First-principles data

Compound & System & Method & Remark & Quadrupole coupling C_Q of ¹⁷O [MHz] & Field-gradient asymmetry η \\
\hline
a-InGaZnO$_{4}$ (cooling rate 3 K/ps) & O atom (neighbours Ga at 1.88 Å (which has 4 O), In at 2.13 Å (6 O), In at 2.15 Å (5 O); 2.44 Å from the defect) at an O vacancy holding one H (charge +1; as H on metal; the missing O was bonded to 3 In and 1 Zn; nearest metals In at 2.1 Å, In at 2.1 Å, In at 2.5 Å, Zn at 2.7 Å and Ga at 3.1 Å) & HSE06 on r2SCAN geometries & such values missed their lab check; a learned potential made the glass & 5.62 & 0.57 \\